Calculated properties

Formula	Space group	Case	Theory	Remark	Net moment [μB/atom]
RhCo2Ni8	C2/m	-2.4% biaxial strain in the (010) plane	WC	-	0.83
USn intermetallic	R-3m	under uniaxial strain of +0.8% in the [0001] direction	HSE06	doubtful: it relaxed to a cell whose proportions differ from the given one's by over 8%	1.08
EuAg4Sn intermetallic	F-43m	-	PBEsol+SOC	-	1.14
HfMnAg intermetallic	I4mm	-	MS-PBEl	-	1.05